| compound | theory | remark | step-edge diffusion hop rate per path along the lower side of the step at 25 °C [s⁻¹] | step-edge diffusion hop rate per path along the lower side of the step at 100 °C [s⁻¹] | step-edge diffusion hop rate per path along the lower side of the step at 250 °C [s⁻¹] | step-edge diffusion hop rate per path along the lower side of the step at 400 °C [s⁻¹] |
|---|---|---|---|---|---|---|
| one Ir adatom at the triangular-microfaceted B step of the Hf(0001) surface | transition-state theory on r2SCAN+rVV10 with PBEsol's prefactor | this method missed its lab check on barriers; the adatom is metastable, as it's lower once it enters or rearranges the surface; the slab's magnetism may be an artefact | 4.3e+07 | 3.6e+08 | 4.2e+09 | 1.6e+10 |